Q: What does optB88-vdW//r²SCAN+rVV10 give for the reaction [C2H5S2]* + MoCl5 → Cl* + [C2H5S2]MoCl4* at a full inhibitor layer of 1,2-ethanedithiol (bound by ethanedithiol → C2H5S2* + ½ H2; 3.4 per nm²) on bare TiN(100) (1.78 nm² cell) (remark: not checked against measurements; the reference layer relaxed to a lower form)?
A: The energy of the transition state with respect to the separated reactants is -0.98 eV and the ΔE, separated reactants → adsorbed products is -1.67 eV.